Calculated properties

HSE predicts that V_O + F near the interface of a-Al2O3 on a-InGaZn4O7 (0.7 Å into the a-Al2O3 from interface 1) (remark: one site in one model; includes a wider rearrangement of the stack; a lower structure may be missing; not checked against measurements) has a binding energy (positive if bound) relative to interstitial F 3.7 Å into the amorphous Al2O3, Fermi level at the VBM of amorphous InGaZn4O7 of 1.19 eV, an Eb (positive if bound) vs. interstitial F 3.7 Å into amorphous Al2O3, EF at mid-gap of amorphous InGaZn4O7 of 1.76 eV and an Eb (positive if bound) vs. interstitial F 3.7 Å into amorphous Al2O3, EF at the conduction band minimum of amorphous InGaZn4O7 of 1.76 eV.